DFT results

InGa3As3Sb (P3m1) by PBEsol => crystallographic density D_x 5.446 g cm⁻³, average nearest-neighbour interatomic distance 2.506 angstrom, unit-cell parameter a 4.152 angstrom, cell length c 13.69 angstrom, As-site bond length averaged over the 4 nearest neighbours 2.534 angstrom
C10H8BrN3O2 (#11) by MACE-MPA-0+D3(BJ) (machine-learned potential) => ΔE_f -0.1 eV/atom
Ti2Se3Te (#187) by rev-vdW-DF2 => crystallographic density D_x 5.529 g cm⁻³, average nearest-neighbour interatomic distance 2.630 angstrom, unit-cell parameter a 3.528 angstrom, cell length c 25.65 angstrom, Ti-site bond length averaged over the 6 nearest neighbours 2.631 angstrom
Rb2CoF4 (#139), NM calculation by AM05 (remark: doubtful: it includes the strain energy of another functional's geometry) => ΔE vs. the FM-initialized calculation 706.0 meV per Co atom
V3Te4Se2 (#156) by HSE06+D3(BJ) => volume 23 A^3/atom
CsCl-type ruthenium monoaluminide, (110) biaxial strain, ε_∥ = +1.6%, ε_⊥ = 0 by PBEsol+SOC => average DOS within approximately ±0.2 eV of the Fermi level 0.809 states/eV per atom, Fermi-surface average of v_F 5.382 10⁵ m/s
NaAuS2 (#63) by HSE06 => calculated E_g^dir 1.820 eV
tetragonal lead titanium oxide by HISS => calculated E_gap 3.8 eV
VRh3 (Pm-3m), -0.8% biaxial strain in the (001) plane by MS-PBEl => Fermi-surface average of v_F 5.190 10⁵ m/s, E_strain 4.842 meV per atom, mean in-plane normal stress in the tension-positive convention -4.082 GPa
FeSi-type ruthenium monosilicide (#198) by PET-OMAD-S (machine-learned potential) => volume 13 A^3/atom
CuAu-ordered copper indium disulfide by HSE06 => calculated E_g^dir 1.252 eV, median optical transition energy 6.456 eV; vs experiment: CuInS2 (chalcopyrite, I-42d): band gap = 1.55 eV
GaSb3S3Te3 (#6), uniaxially strained by -1.5% along [010] by rev-vdW-DF2 => E_strain 1.483 meV per atom, stress along the uniaxial loading direction (positive for tension) -1.055 GPa